Simulation summary

1. Ca$_{3}$Rh$_{8}$B$_{6}$ [Fmmm, no. 69]: DFT (PBE) shear modulus 88.2 GPa, Young's modulus 225 GPa